| crystal | symmetry | system | functional | remark | result |
|---|---|---|---|---|---|
| Y$_{6}$Cu$_{2}$ZnAg$_{3}$ | No. 107 | - | DFT-r2SCAN | - | theoretical band gap 0.0 eV |
| Fe$_{2}$Pd$_{8}$Ag | No. 12 | - | DFT-r2SCAN | - | net magnetic moment 0.8 μB/atom |
| Zn$_{2}$Al$_{3}$ | No. 164 | - | DFT-r2SCAN | - | lattice constant a 2.793 Å; lattice constant c 11.44 Å; density 4.550 g/cm³; mean distance to the nearest neighbour 2.784 Å; shortest distance between two atoms 2.778 Å |
| GaAl4AsSb4 | R3m | P substituting for Sb (site 3 of 4), 1 in 28 | HISS+SOC | - | theoretical widest gap near the Fermi level 0.562 eV; theoretical gap between filled and empty levels 0.562 eV |
| Zr$_{2}$TiSiO$_{8}$ | No. 6 | - | DFT-PBEsol | - | formation energy -3.0 eV/atom |
| Sr$_{4}$CdInAg$_{8}$Ga$_{6}$ | No. 121 | - | PET-OMat-S (machine-learned potential) | - | formation energy -0.3 eV/atom |
| LaPdGa$_{5}$ | No. 123 | Sr substituting for La, 1 in 4 | WC | doubtful: it includes the strain energy of another functional's geometry | substitution energy 0.8 eV |
| HfNbTi3C5 | R3m | W substituting for Ti (site 3 of 3), 1 in 12 | DFT-PBEsol | - | substitution energy 1.4 eV |
| MgZr5In6 | P-1 | Hf substituting for Zr (next to 8 In, 1 Mg and 3 Zr), 1 in 10 | SevenNet-0 (machine-learned potential) | - | substitution energy 0.3 eV |
| Ta3GeN | Cmcm | Bi substituting for Ge, 1 in 6 | TM | - | density of states within about 0.4 eV of the Fermi level 0.436 states/eV per atom |
| Pd$_{4}$Ag | No. 71 | - | PET-OMAD-S (machine-learned potential) | - | volume 15 Å³/atom |
| Re$_{3}$Ru(100) slab | No. 44 | 6.8 Å film | DFT-PBEsol | - | theoretical band gap 0.0 eV |